Computed values

Al3V (space group I4/mmm), interstitial O next to a vacancy of Al, vacancy on the 2b Al site, D022 structure; RPBE (remark: it's magnetic in only some functionals); local magnetic moment of the O defect atom, positive when parallel to the cell's total moment 0.00 μ_B